Calculated properties

rev-vdW-DF2 predicts that TiH(CH3)Cl2/γ-TiAl(110) (Al-terminated) has a maximum C–H bond distance in the adsorbate of 1.12 angstrom, a maximum Ti–Cl bond distance in the adsorbate of 2.46 angstrom and a d(Ti–H) in the adsorbate of 1.85 angstrom.
LAK ΔSCF on r2SCAN geometries gives an O atom (neighbours Ga at 1.85 Å (which has 4 O), Ga at 1.97 Å (5 O), In at 2.10 Å (5 O)) in amorphous In-Ga-Zn oxide (In:Ga:Zn = 1:2:1) (defect-free, quenched sample 2) (remark: not checked against measurements; a learned potential made the glass) an O 1s core-level shift (CLS) from the mean O binding energy in the pristine film of 0.31 eV.